Calculated properties

Within r2SCAN, Ag substituting for Zn (site 1 of 2) in MgZnTe2 (R3m) (1 in 8) (remark: doubtful: the moment doesn't fit the electron count, so bands are partly filled on this k-mesh) is found to have a total spin magnetic moment of the cell of 0.542 μ_B and a maximum atom-resolved spin moment of 0.061 μ_B.

Within PBE+D3, a $\mathrm{Te_{I}}$ center (next to 2 Cd) in CdHgI$_{4}$ (P-4m2) (25% Te) (remark: doubtful) is found to have a total spin magnetic moment of the cell of 0.331 μ_B and a maximum atom-resolved spin moment of 0.325 μ_B.

Zinc substituting for boron (site 4 of 6) in B2 N1 P1 (Cm, #8) (5.56% Zn) was studied in PBEsol (remark: doubtful), where its total spin magnetic moment of the cell equals 0.332 μ_B and its maximum atom-resolved spin moment equals 0.035 μ_B.

A $\mathrm{V_{Ge}}^{0}$ center (next to 2 Ge and 2 Si) in GeSi$_{2}$ (P-1) (24-atom cell) was studied in PBE+D2, where its total spin magnetic moment of the cell equals 0.035 μ_B and its maximum atom-resolved spin moment equals 0.006 μ_B.

Within PBE, a $\mathrm{V_{Sr}}^{0}$ center in Ge$_{2}$HfLi$_{2}$Sr (P-62m) (36-atom cell) (remark: doubtful: the moment doesn't fit the electron count, so bands are partly filled on this k-mesh) is found to have a total spin magnetic moment of the cell of 0.966 μ_B and a maximum atom-resolved spin moment of 0.107 μ_B.

Within r2SCAN+D3(BJ), a $\mathrm{V_{Cd}}^{0}$ center in Cd$_{3}$S$_{2}$Se$_{3}$TeZn$_{3}$ (P31m) (36-atom cell) (remark: doubtful: the moment doesn't fit the electron count, so bands are partly filled on this k-mesh) is found to have a total spin magnetic moment of the cell of 1.3 μ_B and a maximum atom-resolved spin moment of 0.241 μ_B.

A $\mathrm{Sb_{Mg}}$ center in chalcopyrite magnesium silicon nitride (I-42d) (1 in 10) was studied in MS2, where its total spin magnetic moment of the cell equals 0.926 μ_B and its maximum atom-resolved spin moment equals 0.223 μ_B.

Within PBEsol, a $\mathrm{O_{F}}$ center in F$_{2}$HSc (P4/mmm) (12.5% O) (remark: doubtful) is found to have a total spin magnetic moment of the cell of 0.200 μ_B and a maximum atom-resolved spin moment of 0.044 μ_B.

Within PBE+D3(BJ), a $\mathrm{Ga_{Sn}}$ center (site 1 of 2) in HfS$_{8}$Sn$_{2}$Ti (P3m1) (1 in 6) (remark: doubtful) is found to have a total spin magnetic moment of the cell of 0.105 μ_B and a maximum atom-resolved spin moment of 0.014 μ_B.

Within PBE, a $\mathrm{Ga_{Si}}$ center (site 4 of 5) in GeN$_{8}$Si$_{5}$ (Pm) (10% Ga) (remark: doubtful: the moment doesn't fit the electron count, so bands are partly filled on this k-mesh) is found to have a total spin magnetic moment of the cell of 0.666 μ_B and a maximum atom-resolved spin moment of 0.159 μ_B.

Within PBEsol, a $\mathrm{S_{Cl}}$ center in AlClH$_{6}$O$_{4}$ (C2/c) (1 in 4) is found to have a total spin magnetic moment of the cell of 1 μ_B and a maximum atom-resolved spin moment of 0.507 μ_B.

A $\mathrm{Mn_{Si}}$ center in diamond cubic elemental silicon (Fd-3m) (1 in 54) was studied in HSE06, where its total spin magnetic moment of the cell equals 1 μ_B and its maximum atom-resolved spin moment equals 2.990 μ_B.